- NaBa$_{6}$ (#2): r²SCAN E$_{f}$ 0.00 eV atom⁻¹
- La$_{4}$IrSe$_{3}$ (#65): optB86b-vdW E$_{f}$ -1.69 eV atom⁻¹
- Y$_{3}$In$_{5}$O$_{12}$ (#230): r2SCANh E$_{f}$ -2.51 eV atom⁻¹
- CuGaSnSe$_{4}$ (#82): r²SCAN E$_{f}$ -0.51 eV atom⁻¹
- LiTa$_{3}$O$_{8}$ (#14): HSE06 E$_{f}$ -2.89 eV atom⁻¹
- Ag$_{2}$SO$_{3}$ (#14): r2SCAN+rVV10 E$_{f}$ -0.82 eV atom⁻¹; vs lab value: formation enthalpy -116 kcal/mol
- Ni2V4O9 (Cc): r2SCAN+U E$_{f}$ -2.15 eV atom⁻¹
- ferroelectric NaNO$_{2}$, non-spin-polarized: r2SCAN+U E$_{f}$ -1.01 eV atom⁻¹; vs lab value: NaNO2 (rhombic, Imm2): formation enthalpy -359 kJ/mol, or -0.93 eV/atom (298 K)
- LaNiAl$_{6}$ (#123): r²SCAN E$_{f}$ -0.46 eV atom⁻¹
- Y$_{2}$InSi$_{2}$ (#127): optB86b-vdW E$_{f}$ -0.72 eV atom⁻¹
- Ta$_{8}$Ru (#139): r2SCAN+rVV10 E$_{f}$ -0.15 eV atom⁻¹
- Co$_{3}$ZnN (#221): r²SCAN E$_{f}$ -0.05 eV atom⁻¹
- MoSi2-type OsAl$_{2}$: HSE06+D3 E$_{f}$ -0.76 eV atom⁻¹
- HfNbC$_{2}$ (#141): r²SCAN E$_{f}$ -0.87 eV atom⁻¹
- Tb$_{2}$PtCu (#11): r²SCAN E$_{f}$ -0.87 eV atom⁻¹
- LaMnSbO (P4/nmm): r²SCAN E$_{f}$ -2.02 eV atom⁻¹
- RbAu$_{4}$Sn$_{4}$ (#137): r2SCAN+rVV10 E$_{f}$ -0.23 eV atom⁻¹
- Mg$_{4}$CdSe$_{5}$ (#82): r²SCAN E$_{f}$ -1.33 eV atom⁻¹
- RuBe$_{4}$ (#63): PBEsol E$_{f}$ -0.26 eV atom⁻¹
- Cs3AuO (P63/mmc): r²SCAN E$_{f}$ -0.85 eV atom⁻¹
- Sn2Te3 (R-3m): HSE06+D3 E$_{f}$ -0.25 eV atom⁻¹
- Na$_{5}$GaGe$_{2}$ (#11): r²SCAN E$_{f}$ -0.20 eV atom⁻¹
- Sr$_{2}$Mg$_{5}$Ag$_{5}$ (#47): r²SCAN E$_{f}$ -0.20 eV atom⁻¹
- CuMnO2 (C2/m): r²SCAN E$_{f}$ -1.53 eV atom⁻¹